r2SCAN+rVV10 predicts that initially bare ZrO2(-111) (monoclinic phase) + 1.5 HBr/nm² adsorbed (1.33 nm² slab cell) (remark: from a provisional projection) has an arithmetic mean of the Br-Zr ICOHP over added Br atoms bonded to 1 Zr of -2.88 eV and an average covalent bond order ICOBI between Br and Zr for newly added Br bonded to 1 Zr of 0.52.